First-principles data

When a Ga atom (neighbours O at 1.85, 1.93, 1.93, 1.96 and 2.09 Å; nearest metal Zn at 3.04 Å; 2.68 Å from the defect) at interstitial H (charge +1; as a hydroxyl; nearest metals In at 2.5 Å, Ga at 2.6 Å, Ga at 2.7 Å, Zn at 2.7 Å and In at 3.0 Å) in amorphous InGaZnO4 is calculated with HSE06 ΔSCF on r2SCAN geometries (remark: not checked against measurements; a learned potential made the glass; without the cell's charged background, about 0.2 eV higher per unit of positive charge), the core-level Ga 2p binding-energy shift (relative to its element's mean in the defect-free film) is -0.13 eV.